transition-state theory on rev-vdW-DF2//r2SCAN+rVV10 run on a-Al₂O₃ with a surface OH coverage of 7.2 per nm², reaction O-H* + Si2H6 → O-SiH3* + SiH4, 1.11 nm² cell, gas at 10 Pa (remark: not checked against measurements; one patch of a glass that a learned potential made; other bonds change too; the slab has a lower form) finished: Arrhenius-form activation energy for release of the gaseous product from the surface at 250 °C = 0.14 eV, base-10 logarithm of the product desorption rate constant in s⁻¹ at 250 °C = 12.2